CaO6SrZr2 (space group P4/mmm); DFT-PBEsol; me*: 0.49 m_0
RbLiFBr (space group R3m); RPBE; me*: 0.47 m_0
ScTlSe2 (space group R-3m); DFT-PBEsol; me*: 0.74 m_0
zircon (ZrSiO4); WC (remark: doubtful); me*: 4.69 m_0
lithium metathioborate (LiBS2) (space group R3m), pressurized to 4 GPa; AM05; me*: 0.43 m_0
glaserite-type Cr2K3NaO8, +2% (10-10) biaxial strain, out-of-plane dimension fixed; DFT-PBEsol (remark: doubtful); me*: 5.02 m_0
ordered Ga0.4Al0.6As (space group I-4m2), -1.6% biaxial strain parallel to (001); DFT-PBE; me*: 0.08 m_0
fresnoite (Ba2O8Si2Ti), +3% biaxial strain parallel to (001); DFT-PBE (remark: doubtful); me*: 3.12 m_0